DFT-PBE run on ordered Zr0.5Ti0.5O2 [P2/c, #13], (001) surface, film thickness 5.2 Å finished: ionization energy = 6.24 eV
DFT-PBE run on ordered In0.25Ga0.75As [Cm, #8], (010) surface, film thickness 8.3 Å finished: ionization energy = 5.13 eV
WC run on ordered Ga0.6Al0.4P [R3m, #160], (11-20) surface, film thickness 5.8 Å finished: ionization energy = 5.42 eV
rev-vdW-DF2 run on ordered Hf0.5Ti0.5S3, freestanding sheet (remark: doubtful) finished: ionization energy = 5.74 eV
PBE+D4 run on gallium antimonide, (11-20)-oriented slab, about 8 Å thick, with arsenic in place of the outermost antimony finished: ionization energy = 4.88 eV
DFT (r2SCAN) run on ordered Ga0.5Al0.5N [Pmc21, #26], (010) surface, film thickness 16.5 Å finished: ionization energy = 5.98 eV
AM05 run on Li2PdO2 [Immm, #71], (010) surface, film thickness 5.7 Å finished: ionization energy = 4.17 eV
hybrid DFT (HSE06) run on Ge2BiSbTe5 [Cm, #8], (010) surface, film thickness 6.1 Å finished: ionization energy = 4.63 eV
r2SCAN+rVV10 run on Sb2STe2 [R3m, #160], freestanding sheet, N = 3 layers (remark: doubtful) finished: ionization energy = 3.91 eV
DFT-PBEsol run on Sc2BiO4Br [P4/mmm, #123], (101) surface, film thickness 10.8 Å finished: ionization energy = 5.60 eV
DFT-PBEsol run on rutile hafnium oxide, (001) surface, film thickness 8.0 Å finished: ionization energy = 5.23 eV
PBE+D3 run on antimony phosphate [P21/m, #11], (010) surface, film thickness 7.3 Å finished: ionization energy = 6.86 eV